Calculated properties

Within r2SCAN+rVV10, Sc2GeAt2 (No. 166) (remark: doubtful: it includes the strain energy of another functional's geometry) is found to have a ΔEf of -1.2 eV/atom. In4B3P7 (No. 44) was studied in GGA-PBEsol, where its ΔEf equals 0.0 eV/atom. BeAg2VSe4 (I-4) was studied in HSE (remark: doubtful: it includes the strain energy of another functional's geometry), where its ΔEf equals -0.6 eV/atom. Pb5SnSe5Te (No. 156) was studied in PET-MAD-S 1.6 (machine-learned potential), where its ΔEf equals -0.6 eV/atom. Within HSE, W2Ti2STe7 (P3m1) (remark: doubtful: it includes the strain energy of another functional's geometry) is found to have a ΔEf of -0.4 eV/atom. ordered Hg0.5Zn0.5S0.5Se0.5 (No. 10) was studied in GGA-PBEsol, where its ΔEf equals -0.2 eV/atom. Within SevenNet-0 (machine-learned potential), CoFeCr10 (No. 139) is found to have a ΔEf of 0.0 eV/atom. Within LAK, Ag2CaCl4 (C2/m) (remark: doubtful: it includes the strain energy of another functional's geometry) is found to have a ΔEf of -1.7 eV/atom. Within SevenNet-l3i5 (machine-learned potential), 1T-PdS2 (P-3m1) (remark: doubtful: it includes the strain energy of another functional's geometry) is found to have a ΔEf of -0.2 eV/atom. When PdS2 (Pbca) is measured, the formation enthalpy is -81.2 kJ/mol (298 K). Within PBEsol+D3(BJ), C26H26I2N2S3 (No. 2) (remark: doubtful: it includes the strain energy of another functional's geometry) is found to have a ΔEf of 0.0 eV/atom. Au4ZnCdO8 (F-43m) was studied in LDA, where its ΔEf equals -0.3 eV/atom. Sc2Sr3O6 (No. 139) was studied in GGA-PBEsol, where its ΔEf equals -3.2 eV/atom. CuNiLa2 (No. 38) was studied in vdW-DF2 (remark: doubtful: it includes the strain energy of another functional's geometry), where its ΔEf equals -0.3 eV/atom. Fe2CoPt2Ni3 (Pmmm) was studied in MACE-MPA-0 (machine-learned potential), where its ΔEf equals -0.2 eV/atom. LiAlPb2O6 (R3) was studied in MS-B86bl (remark: doubtful: it includes the strain energy of another functional's geometry), where its ΔEf equals -1.4 eV/atom. Within AM05, RuMo3Nb4 (No. 47) (remark: doubtful: it includes the strain energy of another functional's geometry) is found to have a ΔEf of -0.2 eV/atom. ZnCa2Te3 (No. 71) was studied in HSE (remark: doubtful: it includes the strain energy of another functional's geometry), where its ΔEf equals -1.2 eV/atom. BiGaPd2Hf2 (No. 115) was studied in PET-OMat-S+D3(BJ) (machine-learned potential), where its ΔEf equals -0.5 eV/atom. Within r2SCAN+rVV10, KMn2H7 (Cmmm) (remark: doubtful: it includes the strain energy of another functional's geometry) is found to have a ΔEf of -0.1 eV/atom. Bi2SbS (R-3m) was studied in HSE (remark: doubtful: it includes the strain energy of another functional's geometry), where its ΔEf equals 0.0 eV/atom. SnCuAu2 (No. 225) was studied in LDA, where its ΔEf equals 0.0 eV/atom. Within MS1, orthorhombic dinickel germanide (remark: doubtful: it includes the strain energy of another functional's geometry) is found to have a ΔEf of -0.3 eV/atom. Measurements on Ni2Ge (Pnma) find a formation enthalpy of -26.3 kcal/mol (298 K). In2Co2Rh4BC (No. 139) was studied in vdW-DF-C09 (remark: doubtful: it includes the strain energy of another functional's geometry), where its ΔEf equals -0.2 eV/atom. Al2Cu3Ir2Nb (No. 156) was studied in rSCAN (remark: doubtful: it includes the strain energy of another functional's geometry), where its ΔEf equals -0.3 eV/atom. Al5AgNi2 (No. 44) was studied in SevenNet-l3i5 (machine-learned potential), where its ΔEf equals -0.2 eV/atom. ordered AgBSTe0.5Se0.5 (No. 5) was studied in HSE, where its ΔEf equals -0.2 eV/atom. ordered InAs0.25Sb0.75 (No. 7) was studied in TM (remark: doubtful: it includes the strain energy of another functional's geometry), where its ΔEf equals 0.0 eV/atom. Within PET-OMat-S (machine-learned potential), Pd2SnSeS2 (No. 12) is found to have a ΔEf of -0.4 eV/atom. Within PET-OMAD-S (machine-learned potential), InTlSe (No. 12) is found to have a ΔEf of -0.3 eV/atom. Nb2TaS3Se3 (No. 156) was studied in r2SCAN+D3(BJ), where its ΔEf equals -1.1 eV/atom. Y5CoAg4 (P4/mmm) was studied in GGA-PBEsol, where its ΔEf equals -0.3 eV/atom. Within r²SCAN, Pd2Co3Fe2 (No. 12) (remark: doubtful: it includes the strain energy of another functional's geometry) is found to have a ΔEf of 0.0 eV/atom.